First-principles data

* orthorhombic MnNi₅ (010) (Cmmm, No. 65), film thickness 10.5 Å: HSE06 (remark: doubtful: it includes the strain energy of another functional's geometry) surface energy 2.21 J/m2